Simulation summary

Within r2SCAN+rVV10, palmierite-type Sr3(PO4)2 is found to have a calculated direct band gap of 6.63 eV.